DFT results

According to DFT-r2SCAN, YPd$_2$Ga$_3$ (space group P6/mmm) has a crystal density of 8.19 g cm⁻³, an energy above the lowest-energy combination of other phases of 7 meV/atom, a cohesive energy of 4.26 eV/atom and a D(E$_F$) of 0.32 per eV per atom. According to r2SCAN+rVV10, Tl$_2$ZnCl$_4$ (space group P2$_1$/c) has a crystal density of 5.27 g cm⁻³, an energy above the lowest-energy combination of other phases of -1 meV/atom and a cohesive energy of 3.00 eV/atom. According to DFT-r2SCAN, Sr$_2$Cd (space group I4/mmm) has a crystal density of 3.94 g cm⁻³, an energy above the lowest-energy combination of other phases of -4 meV/atom, a cohesive energy of 1.79 eV/atom and a D(E$_F$) of 0.82 per eV per atom. According to r2SCAN+rVV10, Ca2Cu2I (space group P-6m2) has a crystal density of 4.39 g cm⁻³, an energy above the lowest-energy combination of other phases of -16 meV/atom, a cohesive energy of 3.46 eV/atom and a D(E$_F$) of 0.43 per eV per atom. According to DFT-r2SCAN, PtAu$_2$ (space group I4/mmm) has a crystal density of 19.45 g cm⁻³, an energy above the lowest-energy combination of other phases of 32 meV/atom and a D(E$_F$) of 0.42 per eV per atom. According to r2SCAN+rVV10, K$_2$AgPBr$_6$ (space group Fm$\bar{3}$m) has a crystal density of 3.89 g cm⁻³, an energy above the lowest-energy combination of other phases of 61 meV/atom and a cohesive energy of 2.72 eV/atom. According to DFT-r2SCAN, Zr3Nb2Sn3B (space group P63/mcm) has a crystal density of 7.96 g cm⁻³, an energy above the lowest-energy combination of other phases of -31 meV/atom, a cohesive energy of 5.75 eV/atom and a D(E$_F$) of 0.37 per eV per atom. According to DFT-r2SCAN, LuAc$_2$AlO$_6$ (space group Fm$\bar{3}$m) has a crystal density of 9.47 g cm⁻³, an energy above the lowest-energy combination of other phases of 67 meV/atom and a cohesive energy of 6.82 eV/atom. According to r2SCAN+rVV10, TlTa2S4 (space group R-3m) has a crystal density of 7.92 g cm⁻³, an energy above the lowest-energy combination of other phases of 55 meV/atom, a cohesive energy of 5.57 eV/atom and a D(E$_F$) of 0.51 per eV per atom. According to DFT-r2SCAN, Ag$_3$BrCl$_2$ (space group P$\bar{3}$m1) has a crystal density of 5.90 g cm⁻³, an energy above the lowest-energy combination of other phases of 2 meV/atom and a cohesive energy of 2.67 eV/atom. At the r2SCAN+rVV10 level, CsTlF$_3$ (space group Fm$\bar{3}$m) shows a crystal density of 6.12 g cm⁻³ and a cohesive energy of 3.63 eV/atom. At the DFT-r2SCAN level, LiLuHg$_2$ (space group Fm$\bar{3}$m) shows a crystal density of 11.56 g cm⁻³, an energy above the lowest-energy combination of other phases of 4 meV/atom, a cohesive energy of 2.15 eV/atom and a D(E$_F$) of 0.53 per eV per atom. At the DFT-r2SCAN level, OsRhAl$_2$ (space group Fm$\bar{3}$m) shows a crystal density of 10.82 g cm⁻³, a cohesive energy of 6.02 eV/atom and a D(E$_F$) of 0.244 per eV per atom. At the DFT-r2SCAN level, rock-salt MnN (space group Fm$\bar{3}$m) shows a crystal density of 6.23 g cm⁻³, an energy above the lowest-energy combination of other phases of -97 meV/atom, a cohesive energy of 4.60 eV/atom and a D(E$_F$) of 0.30 per eV per atom. At the r2SCAN+rVV10 level, Nd4As5Te3 (space group Pm) shows a crystal density of 7.08 g cm⁻³, an energy above the lowest-energy combination of other phases of 53 meV/atom and a D(E$_F$) of 0.24 per eV per atom. According to r2SCAN+rVV10, BaGe2As2 (space group P42mc) has a crystal density of 5.43 g cm⁻³, an energy above the lowest-energy combination of other phases of -18 meV/atom and a cohesive energy of 3.93 eV/atom. In the lab, BaGe2As2 (P42mc) shows a density of 5.37 g/cm³ (single crystal, measured density). At the DFT-r2SCAN level, ZnGaAl$_2$Sb$_4$ (space group I$\bar{4}$2m) shows a crystal density of 4.86 g cm⁻³, an energy above the lowest-energy combination of other phases of 43 meV/atom, a cohesive energy of 2.87 eV/atom and a D(E$_F$) of 0.36 per eV per atom. According to r2SCAN+rVV10, NaTaO3 (space group R-3c) has a crystal density of 7.14 g cm⁻³ and a cohesive energy of 6.54 eV/atom. In experiments on NaTaO3 (perovskite type, Pnma), the density is 7.119 g/cm³ (X-ray cell volume). According to DFT-r2SCAN, CaCeSi$_4$ (space group P6/mmm) has a crystal density of 4.08 g cm⁻³, an energy above the lowest-energy combination of other phases of 80 meV/atom, a cohesive energy of 4.59 eV/atom and a D(E$_F$) of 0.74 per eV per atom. According to DFT-r2SCAN, Ni2HfS2 (space group P-3m1) has a crystal density of 8.53 g cm⁻³, an energy above the lowest-energy combination of other phases of 214 meV/atom, a cohesive energy of 5.18 eV/atom and a D(E$_F$) of 0.09 per eV per atom. According to DFT-r2SCAN, Ni2PdAgN (space group P4/mmm) has a crystal density of 9.48 g cm⁻³, a cohesive energy of 4.15 eV/atom and a D(E$_F$) of 0.474 per eV per atom. According to r2SCAN+rVV10, LiSCN (space group Pnma) has a crystal density of 1.85 g cm⁻³, an energy above the lowest-energy combination of other phases of 118 meV/atom and a cohesive energy of 4.76 eV/atom. According to r2SCAN+rVV10, LiTl2LaCl6 (space group Fm-3m) has a crystal density of 4.51 g cm⁻³, an energy above the lowest-energy combination of other phases of 93 meV/atom and a cohesive energy of 3.83 eV/atom. According to r2SCAN+rVV10, Mg$_7$Si$_3$O$_{13}$ (space group P$\bar{4}$3n) has a crystal density of 2.67 g cm⁻³, an energy above the lowest-energy combination of other phases of 132 meV/atom and a cohesive energy of 5.78 eV/atom. According to DFT-r2SCAN, CsVO$_3$ (space group Pbcm) has a crystal density of 3.97 g cm⁻³, an energy above the lowest-energy combination of other phases of -24 meV/atom and a cohesive energy of 5.33 eV/atom. According to r2SCAN+rVV10, Cs$_2$TlBiF$_6$ (space group Fm$\bar{3}$m) has a crystal density of 5.76 g cm⁻³, an energy above the lowest-energy combination of other phases of 41 meV/atom and a cohesive energy of 3.81 eV/atom. According to r2SCAN+rVV10, CaZrAs (space group I4/mmm) has a crystal density of 4.97 g cm⁻³, a cohesive energy of 4.79 eV/atom and a D(E$_F$) of 0.663 per eV per atom. According to DFT-r2SCAN, BiSbAsF9 (space group C2) has a crystal density of 5.01 g cm⁻³, an energy above the lowest-energy combination of other phases of 33 meV/atom and a cohesive energy of 3.72 eV/atom. At the r2SCAN+rVV10 level, MgRhH (space group P4/mmm) shows a crystal density of 6.51 g cm⁻³, an energy above the lowest-energy combination of other phases of 13 meV/atom, a cohesive energy of 3.77 eV/atom and a D(E$_F$) of 0.24 per eV per atom. At the DFT-r2SCAN level, Pt$_3$Al$_5$Si (space group P4/nmm) shows a crystal density of 8.18 g cm⁻³, an energy above the lowest-energy combination of other phases of 30 meV/atom, a cohesive energy of 5.30 eV/atom and a D(E$_F$) of 0.37 per eV per atom. According to r2SCAN+rVV10, ScIn$_4$P$_5$S$_{20}$ (space group C2) (without spin polarization) has a crystal density of 3.02 g cm⁻³ and a cohesive energy of 3.72 eV/atom. At the DFT-r2SCAN level, RbSb$_2$F$_7$ (space group P2$_1$/m) shows a crystal density of 4.07 g cm⁻³, an energy above the lowest-energy combination of other phases of 20 meV/atom and a cohesive energy of 3.83 eV/atom. In the lab, RbSb2F7 (monoclinic, P21/c) shows a density of 4.328 g/cm³.